tetragonal Ni9Ga3C (P4/mmm), -0.75% biaxial strain parallel to (001); PET-OMat-S (machine-learned potential); strain energy per atom 0.909 meV/atom; mean biaxial stress (tension positive) -1.751 GPa
trigonal ordered W0.5Mo0.5N (P3m1), +0.75% biaxial strain parallel to (0001); PET-OMat-S (machine-learned potential); average volume per atom 10.3 Å3/atom
Hf3CN2 (P-3m1), -1% uniaxial strain along [0001]; DFT-LDA; mean strain normal to the load axis 0.277 %
rhombohedral SrLa2TiO6 (R32); BLYP; formation energy -3.23 eV atom⁻¹
Cu3N (Pm-3m); HSE; calculated smallest direct gap 1.630 eV; vs experiment: Cu3N (Pm-3m): smallest direct gap = 1.9 eV (direct Tauc gap, N-rich film sputtered in N2+Ar at 5.0 Pa, surface oxidised, transmission)
tetragonal BaPt2S3 (P41212), -1.6% biaxial strain parallel to (001); HSE06@PBE; calculated smallest direct gap 2.275 eV
orthorhombic W5Mo2 (Fmmm), [010] axis strained uniaxially by +2.4%; GGA-PBEsol; average volume per atom 15.7 Å3/atom
rhombohedral ordered Sn0.1Si0.4Ge0.5 (R3m), -1% biaxial strain parallel to (10-10); GGA-PBEsol; average volume per atom 22.3 Å3/atom